{"compound": "rhombohedral magnesium telluride (MgTe)", "space_group": "R-3m, #166", "system": "2D sheet, 2L", "method": "rMS-RPBEl", "ionization potential [eV]": 5.78}
{"compound": "RbAg3Te2", "space_group": "C2/m", "system": "(110) surface, 4.3 Å film", "method": "r²SCAN", "calculated band gap [eV]": 2.19}
{"compound": "Ta2Si", "space_group": "I4/mcm", "system": "Li substituting for Ta, 1 in 16", "method": "PBEsol", "density of states within about 0.4 eV of the Fermi level [states/eV per atom]": 0.558}
{"compound": "MgZnHfO4", "space_group": "Imma", "system": "neutral Zn-on-Hf antisite, 28-atom cell", "method": "optB88-vdW", "net spin moment of the cell [μB]": 1.997, "largest spin moment on one atom [μB]": 0.268}
{"compound": "trigonal PdSn6Bi2", "space_group": "P31m, #157", "method": "r²SCAN", "density of states within about 0.4 eV of the Fermi level [states/eV per atom]": 0.425}
{"compound": "KAgF5", "system": "(100)-oriented film, ≈13-Å-thick layer with the outermost F substituted by Br, indices in the ordered crystal's lattice basis", "method": "HISS", "work function [eV]": 8.40}
{"compound": "CaCu2Zn2", "space_group": "I4/mmm", "system": "neutral Zn vacancy (5-fold site), 30-atom cell", "method": "r²SCAN+D3(BJ)", "density of states within about 0.4 eV of the Fermi level [states/eV per atom]": 0.409}
{"compound": "rhombohedral CdAlAsSe", "space_group": "R3m, #160", "method": "HSE06", "calculated band gap [eV]": 1.95}